Formula & Theory & Remark & Bond dissociation energy at 0 K [eV] \\
\hline
gas-phase dissociation HfCl3(SMe) → HfCl3 + SMe & B2GP-PLYP-D3(BJ)//ωB97X-D3(BJ) & not checked against measurements & 3.96 \\
dissociation of S(O)H$_{2}$ into H$_{2}$S and O in the gas phase & PBE0-D3(BJ)//ωB97X-D3(BJ) & not checked against measurements & 2.79 \\
dissociation of BaI$_{2}$ into BaI and I in the gas phase & r2SCAN-D4//ωB97X-D3(BJ) & not checked against measurements & 3.84 \\
dissociation of MoHCl$_{2}$ into MoCl$_{2}$ and H in the gas phase & CCSD(T)//ωB97X-D3(BJ) & not checked against measurements & 2.46 \\